Computed values

Q: What does HSE06 + SOC give for SrCaZnSb$_2$ in Cmc2$_1$, no. 36?
A: The c-axis electrical conductivity per relaxation time σ/τ of the undoped material at room temperature is 0.00041 ×10¹⁸ per Ω m s, the c-axis electrical conductivity per relaxation time σ/τ of the undoped material at 600 K is 0.054 ×10¹⁸ per Ω m s and the c-axis electrical conductivity per relaxation time σ/τ of the undoped material at 900 K is 0.34 ×10¹⁸ per Ω m s.